In3GaAs4 in R3m, neutral Ga vacancy (V_Ga) (site 1 of 2), 48-atom supercell, referenced to the pure elements / GGA-PBEsol / defect formation energy: 3.08 eV
Fe6CoGe in C2/m / GGA-PBEsol / volume: 11.2 Å³ per atom
HfMoO4 in I41/amd, (110) surface, 7.0 Å film / HISS / ionization potential: 5.54 eV
Al4SeS5 in Cm / PET-OMat-S+D3(BJ) (machine-learned potential) / shear modulus (Hill average): 22.89 GPa / Young's modulus (Hill average): 58.25 GPa / highest zone-centre vibration of the computed cell: 493.3 cm⁻¹ / energy of mixing from Al2S3 and Al2Se3 in the Cmc21 structure: 10.96 meV/atom / Poisson's ratio (Hill average): 0.273
Cu2InAlS4 in I-42m, (100) surface plane, 8.1 Å slab / WC / ionization potential: 4.81 eV
MgZrO3 in R-3, Al at the Mg position (Al_Mg), sublattice concentration 1/8 / GGA-PBEsol / net spin moment of the cell: 1 μB / largest spin moment on one atom: 0.140 μB
Cs2MoOF5 in I4mm, (100) surface, 12.9 Å film / r²SCAN / electron affinity: 3.40 eV
Pb2HgO2Cl2 in C2/m / rev-vdW-DF2 / calculated smallest direct gap: 2.345 eV
Nb2Mo3 in R-3m, (11-20) surface plane, 9.0 Å slab / r²SCAN / work function: 4.42 eV
Y3LuSi4 in Cm / GGA-PBEsol / energy of formation: -0.88 eV per atom
Pb3TeSeBr2 in P-1 / GGA-PBEsol / volume: 34.8 Å³ per atom
Ga2AlAs3 in Cc / optPBE-vdW / calculated widest gap near the Fermi level: 0.928 eV / calculated gap between filled and empty levels: 0.928 eV